DFT results

SevenNet-0 (machine-learned potential) predicts that orthorhombic Mg$_{2}$Zn$_{2}$CdO$_{5}$ (Imm2) has a polycrystalline transverse sound velocity of 2.809 km/s and a Debye temperature derived from elastic moduli of 398.3 K. GGA-PBEsol predicts that Fe2Co3Ge (P-3m1) has a polycrystalline transverse sound velocity of 3.144 km/s and a Debye temperature derived from elastic moduli of 468.7 K. MACE-MPA-0 (machine-learned potential) gives monoclinic ordered Fe$_{5}$Sn$_{0.5}$Si$_{0.5}$ (C2/m) a polycrystalline transverse sound velocity of 3.090 km/s and a Debye temperature derived from elastic moduli of 445.5 K. MACE-MPA-0+D3(BJ) (machine-learned potential) gives Rb3K5Pd4S4Se4 (P1) a polycrystalline transverse sound velocity of 1.882 km/s and a Debye temperature derived from elastic moduli of 211.6 K. SevenNet-0 (machine-learned potential) gives trigonal LaYSn$_{2}$Sb$_{2}$O$_{12}$ (P31m) a polycrystalline transverse sound velocity of 2.822 km/s and a Debye temperature derived from elastic moduli of 386.8 K. GGA-PBEsol gives tetragonal Fe$_{6}$CoPt$_{2}$Ni (P4mm) a polycrystalline transverse sound velocity of 2.723 km/s and a Debye temperature derived from elastic moduli of 396.4 K. PET-OMat-S (machine-learned potential) gives orthorhombic Ta$_{3}$Nb$_{2}$Ge (Cmmm) a polycrystalline transverse sound velocity of 2.071 km/s and a Debye temperature derived from elastic moduli of 266.3 K. PET-OMat-S (machine-learned potential) predicts that triclinic SrCaIrAuIn$_{4}$ (P1) has a polycrystalline transverse sound velocity of 1.650 km/s and a Debye temperature derived from elastic moduli of 189.2 K. PET-MAD-S 1.6+D3(BJ) (machine-learned potential) gives tetragonal Ca$_{2}$Sn$_{2}$SeS$_{3}$ (I4/mmm) a polycrystalline transverse sound velocity of 2.689 km/s and a Debye temperature derived from elastic moduli of 307.7 K. r²SCAN gives La3YSn4 (Cm) a polycrystalline transverse sound velocity of 2.237 km/s and a Debye temperature derived from elastic moduli of 235.7 K. GGA-PBEsol predicts that NbCoPtAl (F222) has a polycrystalline transverse sound velocity of 2.263 km/s and a Debye temperature derived from elastic moduli of 313.8 K. DFT-LDA gives orthorhombic Cs$_{2}$PdS$_{2}$ (Immm) a polycrystalline transverse sound velocity of 1.719 km/s and a Debye temperature derived from elastic moduli of 191.9 K. GGA-PBEsol gives rhombohedral Ti$_{3}$In$_{2}$ (R-3m) a polycrystalline transverse sound velocity of 2.362 km/s and a Debye temperature derived from elastic moduli of 299.9 K. SevenNet-l3i5 (machine-learned potential) gives monoclinic CsKTi$_{2}$O$_{12}$I$_{2}$ (C2) a polycrystalline transverse sound velocity of 2.273 km/s and a Debye temperature derived from elastic moduli of 293.5 K. PET-MAD-S 1.6 (machine-learned potential) gives orthorhombic BaSrIn$_{2}$P$_{2}$ (Imma) a polycrystalline transverse sound velocity of 1.998 km/s and a Debye temperature derived from elastic moduli of 210.2 K. MACE-MPA-0 (machine-learned potential) gives orthorhombic ordered NbMo$_{0.5}$W$_{2.5}$ (Immm) a polycrystalline transverse sound velocity of 2.837 km/s and a Debye temperature derived from elastic moduli of 372.5 K.